First-principles data

HSE predicts that the (110) face of Au3Hf2Rh in P4mm (t_film = 7.4 Å) (remark: doubtful: it includes the strain energy of another functional's geometry) has a surface energy γ of 1.48 J m-2.
PET-OMat-S (machine-learned potential) gives the (10-10) face of La2Rh3Zn in P6_3/mmc (t_film = 9.6 Å) a surface energy γ of 1.06 J m-2.
PET-OMat-S (machine-learned potential) gives the (110) face of CrGa2Ir in Fm-3m (t_film = 6.4 Å) a surface energy γ of 1.05 J m-2.
LDA predicts that the (001) face of Se8SiTa4 in F-43m (t_film = 10.3 Å) (remark: doubtful: it includes the strain energy of another functional's geometry) has a surface energy γ of 0.51 J m-2.
r²SCAN predicts that the (010) face of AgCuNiSn in Ama2 (t_film = 8.9 Å) has a surface energy γ of 0.84 J m-2.
GGA-PBEsol predicts that the (10-10) face of AgSnY in P6_3mc (t_film = 8.1 Å) has a surface energy γ of 1.42 J m-2.
HISS predicts that the (10-10) surface of Sc4Rh2CoPd in R-3m (5.2 Å film) (remark: doubtful: it includes the strain energy of another functional's geometry) has a surface energy γ of 1.82 J m-2.
r²SCAN gives the (100) surface of MgAg2GeTe4 in I-42m (15.8 Å film) a surface energy γ of 0.45 J m-2.
r²SCAN+SOC predicts that the (11-20) face of ordered Ag3In0.5Al0.5 in R-3 (t_film = 3.8 Å) has a surface energy γ of 0.97 J m-2.
GGA-PBEsol gives the (10-11) face of Ag6Pd7 in R-3m (t_film = 13.3 Å) a surface energy γ of 1.31 J m-2.
r²SCAN gives the (10-10) face of CuMgP in P-62m (t_film = 5.4 Å) a surface energy γ of 1.22 J m-2.
optPBE-vdW predicts that the (11-20) face of AgAu3Zn4 in R-3m (t_film = 4.4 Å) (remark: doubtful: it includes the strain energy of another functional's geometry) has a surface energy γ of 0.69 J m-2.
GGA-PBEsol gives the (10-10) face of NiPtY in P-62m (t_film = 5.9 Å) a surface energy γ of 1.80 J m-2.
HISS gives the (010) face of ordered SnS0.5Te0.5 in Pmc2_1 (t_film = 13.8 Å) (remark: doubtful: it includes the strain energy of another functional's geometry) a surface energy γ of 0.26 J m-2.
MACE-MPA-0 (machine-learned potential) predicts that the (010) face of Bi2CaNbO8 in Cmmm (t_film = 7.1 Å) has a surface energy γ of 0.35 J m-2.
r²SCAN predicts that the (11-20) surface of BaCaAs2 in P-6m2 (7.1 Å film) (remark: doubtful: the cells may differ in a second way, such as a distortion that only some of them made, so their differences needn't come from the stated change) has a surface energy γ of 0.84 J m-2.
r²SCAN+rVV10 predicts that the (10-10) face of Ni2SiZr in P6_3/mmc (t_film = 10.2 Å) has a surface energy γ of 3.01 J m-2.
HSE gives the (001) face of Hf6MnZn5 in Immm (t_film = 6.8 Å) (remark: doubtful: it includes the strain energy of another functional's geometry) a surface energy γ of 1.90 J m-2.
vdW-DF-cx predicts that the (110) face of In2MgSr3 in P4/mmm (t_film = 5.7 Å) (remark: doubtful: it includes the strain energy of another functional's geometry) has a surface energy γ of 0.76 J m-2.
PET-MAD-S 1.6 (machine-learned potential) gives the (001) face of BaS3Sn in Pnma (t_film = 21.8 Å) a surface energy γ of 0.64 J m-2.
HSEsol predicts that the (100) surface of CdZn4S5 in Imm2 (7.7 Å film) (remark: doubtful: it includes the strain energy of another functional's geometry) has a surface energy γ of 0.49 J m-2.
LDA gives the (110) face of Pd2Sc3Zn in P4/mmm (t_film = 9.3 Å) (remark: doubtful: it includes the strain energy of another functional's geometry) a surface energy γ of 1.63 J m-2.
GGA-PBEsol gives the (110) face of AgMg3Sr4 in P4/mmm (t_film = 8.6 Å) a surface energy γ of 0.56 J m-2.
HSE gives the (110) face of chrome carbide (Cr3C2) in Cmcm (t_film = 10.7 Å) (remark: doubtful: it includes the strain energy of another functional's geometry) a surface energy γ of 3.01 J m-2.
GGA-PBEsol gives the (0001) face of In3Pt2 in P-3m1 (t_film = 16.6 Å) a surface energy γ of 1.04 J m-2.
r²SCAN gives the (10-10) face of Pt2RhSc4Zn in R-3m (t_film = 5.3 Å) a surface energy γ of 1.54 J m-2.
r²SCAN gives the (100) face of GaRhZr4 in I422 (t_film = 9.9 Å) a surface energy γ of 1.96 J m-2.
r²SCAN gives the (100) surface of CsCl2 in I4/mmm (9.4 Å film) a surface energy γ of 0.24 J m-2.
HSE predicts that the (110) face of CsMgNaO2 in C2/c (t_film = 10.0 Å) has a surface energy γ of 0.37 J m-2.
HSE gives the (111) surface of Na2PdH6 in Fm-3m (12.5 Å film) a surface energy γ of 0.17 J m-2.
WC predicts that the (110) face of Ca2Ga6Zn in C2/m (t_film = 5.0 Å) (remark: doubtful: it includes the strain energy of another functional's geometry) has a surface energy γ of 0.89 J m-2.
HSE12 predicts that the (001) surface of ZnAs2 in P21/c (11.7 Å film) (remark: doubtful: it includes the strain energy of another functional's geometry) has a surface energy γ of 0.66 J m-2.